Computed values

When VNbS2 (Pnma) is calculated with r2SCAN meta-GGA (remark: metallic, and in good metals electrons carry most of the heat), the Pugh's ductility index (B/G) is 1.14, the speed of sound (longitudinal) is 5.98 km s⁻¹, the transverse sound velocity is 3.80 km s⁻¹, the Debye-averaged speed of sound is 4.18 km s⁻¹, the θ_Debye is 495 K and the minimum lattice contribution to the thermal conductivity is 1.2 W/m-K.
When InHgKF6 (P-31c) is calculated with r2SCAN + spin-orbit coupling, the valence-band spin splitting is 0.00 meV, the linear spin-splitting coefficient for holes is 0.00 eV Å, the spin-orbit-induced spin splitting in the conduction band is 0.00 meV and the spin-splitting strength α in the conduction band is 0.00 eV Å.
When HfFe2Ge (Fm-3m) is calculated with HSE06 hybrid DFT, the maximum magnitude of the atomic-sphere moment μ(Fe) is 1.14 Bohr magnetons.
We ran r2SCAN meta-GGA on PtRh2Sc3 (P4/mmm) and found that its incompressibility is 150 GPa.
We ran r2SCAN meta-GGA on Au2Sr3 (R-3) and found that its DOS(EF) is 0.54 per eV per atom.
We ran r2SCAN+rVV10 on Cr2PtTe6 (P-31m) and found that its platinum 5d occupation number per atom is 8.9, its occupied Pt 5d band center relative to the Fermi level is -3.92 eV, its chromium 3d occupation number per atom is 4.9, its occupied Cr 3d band center relative to the Fermi level is -1.94 eV, its tellurium 5s occupation number per atom is 1.9 and its occupied Te 5s band center relative to the Fermi level is -11.23 eV.
We ran r2SCAN meta-GGA on Au2Pd3Ta (Cmmm) and found that its C_abs/V of a small sphere in water (400–700 nm) is 9.5 μm²/μm³ and its C_abs/V of a small sphere in water (700–1350 nm) is 3.0 μm²/μm³.
When La2WN4 (Fddd) is calculated with r2SCAN meta-GGA, the incompressibility is 119 GPa.